Calculated properties

When the reaction Mo(MeCp)(CO)2(NO) → Mo(MeCp)(CO)(NO)* + CO (Mo(MeCp)(CO)2(NO) = dicarbonyl(methylcyclopentadienyl)(nitrosyl)molybdenum) at a full inhibitor layer of acetylacetone (enol) (bound by Hacac + OH* → C5H7O2* + H2O; 3.6 per nm²), less one molecule per cell, on amorphous Al2O3 with 7.2 OH per nm² (1.11 nm² cell, gas at 10 Pa) is calculated with transition-state theory on HSE06-D3(BJ)//r²SCAN+rVV10 (remark: not checked against measurements; one patch of a glass that a learned potential made; the slab has a lower form; with estimated vibrations), the base-10 logarithm of the unimolecular rate constant from the adsorbed state in s⁻¹ at 250 °C is -10.4.
When the reaction Ru(PhEt)(Et-chd) → Ru(PhEt)* + Et-chd* (Ru(PhEt)(Et-chd) = (1-ethyl-1,4-cyclohexadiene)(ethylbenzene)ruthenium) at a full inhibitor layer of butanethiol (bound by BuSH → C4H9S* + ½ H2; 5.6 per nm²), less one molecule per cell, on clean TiN(100) surface (1.78 nm² periodic slab, gas held at 10 Pa) is calculated with transition-state theory on rev-vdW-DF2//r²SCAN+rVV10 (remark: not checked against measurements; a structure isn't fully relaxed; from a constrained structure, not a true saddle; the reference layer relaxed to a lower form; with estimated vibrations), the base-10 logarithm of the unimolecular rate constant from the adsorbed state in s⁻¹ at 250 °C is -33.6.
When the reaction N-H* + Ru(cymene)(chd) → N-Ru(chd)(cymene·H)* (Ru(cymene)(chd) = (1,3-cyclohexadiene)(p-cymene)ruthenium) on amorphous Si3N4 with 4.3 NH2 and 4.3 NH per nm² (1.16 nm² cell, gas at 10 Pa) is calculated with transition-state theory on HSE06-D3(BJ)//r²SCAN+rVV10 (remark: r2SCAN+rVV10 missed its lab check on sticking probabilities; a lower path may exist; crowded by its periodic images; its edge-sharing tetrahedra may be unusually reactive; one patch of a glass that a learned potential made; the saddle may be that of another motion; the slab has a lower form; with estimated vibrations), the base-10 logarithm of the unimolecular rate constant from the adsorbed state in s⁻¹ at 250 °C is -3.6.
When the reaction [C4H9S]* + HfI4 → I* + [C4H9S]HfI3 at a full inhibitor layer of butanethiol (bound by BuSH → C4H9S* + ½ H2; 6.1 per nm²) on Cu(111) (clean surface) (1.48 nm² periodic slab, gas held at 10 Pa) is calculated with transition-state theory on rev-vdW-DF2//r²SCAN+rVV10 (remark: not checked against measurements; a higher saddle may lie on the way; a surface atom is drawn up, over an unknown barrier; an inhibitor lifts off the surface, over an unknown barrier; from a constrained structure, not a true saddle; includes a rearrangement of the surface; the top may be a constrained point on the way into the layer; with estimated vibrations), the base-10 logarithm of the unimolecular rate constant from the adsorbed state in s⁻¹ at 250 °C is -8.2.
We ran transition-state theory on optB88-vdW//r²SCAN+rVV10 on the reaction [C5H8N]* + Ru(EtCp)2 → EtCp* + [C5H8N]Ru(EtCp)* (Ru(EtCp)2 = bis(ethylcyclopentadienyl)ruthenium) at a full inhibitor layer of pentanenitrile (bound by BuCN → C5H8N* + ½ H2; 2.5 per nm²) on Ru(0001) (clean surface) (1.57 nm² periodic slab, gas held at 10 Pa) (remark: not checked against measurements; from a constrained structure, not a true saddle; with estimated vibrations) and found that its base-10 logarithm of the unimolecular rate constant from the adsorbed state in s⁻¹ at 250 °C is -24.1.
We ran transition-state theory on optB88-vdW//r²SCAN+rVV10 on the reaction Si-H* + Hf(NMe2)4 → Si-NMe2* + HfH(NMe2)3 (Hf(NMe2)4 = tetrakis(dimethylamido)hafnium) at a full inhibitor layer of butylphosphonic acid (bound by BuPO3H2 + H* → PC4H10O3* + H2; 5.1 per nm²) on Si(100)-(2×1), with one H on each dimer atom (1.18 nm² cell, gas at 10 Pa) (remark: not checked against measurements; a surface atom is drawn up, over an unknown barrier; from a constrained structure, not a true saddle; other bonds change too; with estimated vibrations) and found that its base-10 logarithm of the unimolecular rate constant from the adsorbed state in s⁻¹ at 250 °C is -44.5.
We ran transition-state theory on rev-vdW-DF2//r²SCAN+rVV10 on the reaction Ru(tmm)(CO)3 → Ru(tmm)(CO)2* + CO* (Ru(tmm)(CO)3 = tricarbonyl(trimethylenemethane)ruthenium) at a full inhibitor layer of 3-hexyne (bound by hexyne → C6H9* + ½ H2; 3.4 per nm²) on bare Co(0001) (1.47 nm² cell, gas at 10 Pa) (remark: not checked against measurements; from a constrained structure, not a true saddle; the top may be a constrained point on the way into the layer; with estimated vibrations) and found that its base-10 logarithm of the unimolecular rate constant from the adsorbed state in s⁻¹ at 250 °C is -12.2.
When the reaction O-H* + SiHCl3 → O-SiCl3* + H2 on OH-terminated amorphous SiO2 (4.1 OH nm⁻²) (1.45 nm² periodic slab, gas held at 10 Pa) is calculated with transition-state theory on rev-vdW-DF2//r²SCAN+rVV10 (remark: this method missed its lab check on sticking probabilities; one patch of a glass that a learned potential made; the slab has a lower form; with estimated vibrations), the base-10 logarithm of the unimolecular rate constant from the adsorbed state in s⁻¹ at 250 °C is -0.9.
We ran transition-state theory on optB88-vdW//r²SCAN+rVV10 on the reaction Ru(tmm)(CO)3 → Ru(tmm)(CO)2* + CO (Ru(tmm)(CO)3 = tricarbonyl(trimethylenemethane)ruthenium) at a full inhibitor layer of butanethiol (bound by BuSH + OH* → C4H9S* + H2O; 2.7 per nm²), less one molecule per cell, on OH-terminated amorphous TiO2 (4.1 OH nm⁻²) (1.46 nm² periodic slab, gas held at 10 Pa) (remark: not checked against measurements; from a constrained structure, not a true saddle; one patch of a glass that a learned potential made; with estimated vibrations) and found that its base-10 logarithm of the unimolecular rate constant from the adsorbed state in s⁻¹ at 250 °C is -3.4.
We ran transition-state theory on rev-vdW-DF2//r²SCAN+rVV10 on the reaction O-H* + Hf(MeCp)2Me(OMe) → O-Hf(MeCp)2(OMe)* + CH4 (Hf(MeCp)2Me(OMe) = methoxo(methyl)bis(methylcyclopentadienyl)hafnium) at a full inhibitor layer of aniline (bound by aniline + OH* → C6H6N* + H2O; 4.2 per nm²) on OH-terminated amorphous HfO2 (6.7 OH nm⁻²) (1.19 nm² periodic slab, gas held at 10 Pa) (remark: not checked against measurements; a surface atom is drawn up, over an unknown barrier; from a constrained structure, not a true saddle; one patch of a glass that a learned potential made; with estimated vibrations) and found that its base-10 logarithm of the unimolecular rate constant from the adsorbed state in s⁻¹ at 250 °C is -23.2.
When the reaction O-[C3H9Si]* + HfCl4 → O-HfCl3* + [C3H9Si]Cl at a full inhibitor layer of (dimethylamino)trimethylsilane (bound by SiMe3(NMe2) + H* → SiC3H9* + C2H7N; 3.0 per nm²), less one molecule per cell, on hydroxylated monoclinic ZrO2(-111) with 4.5 bridging OH nm⁻² (1.33 nm² periodic slab, gas held at 10 Pa) is calculated with transition-state theory on HSE06-D3(BJ)//r²SCAN+rVV10 (remark: not checked against measurements; with estimated vibrations), the base-10 logarithm of the unimolecular rate constant from the adsorbed state in s⁻¹ at 250 °C is -0.2.
When the reaction O-H* + Hf(NMe2)4 → O-Hf(NMe2)3* + HNMe2 (Hf(NMe2)4 = tetrakis(dimethylamido)hafnium) at a full inhibitor layer of ethanol (bound by EtOH + OH* → C2H5O* + H2O; 3.4 per nm²) on OH-terminated a-MoO3 (4.1 OH/nm²) as a model for molybdenum native oxide (1.46 nm² periodic slab, gas held at 10 Pa) is calculated with transition-state theory on HSE06-D3(BJ)//r²SCAN+rVV10 (remark: not checked against measurements; from a constrained structure, not a true saddle; its electronic state is in doubt; may be too low, as electrons probably enter the slab's coarsely sampled conduction band; one patch of a glass that a learned potential made; with estimated vibrations), the base-10 logarithm of the unimolecular rate constant from the adsorbed state in s⁻¹ at 250 °C is 4.8.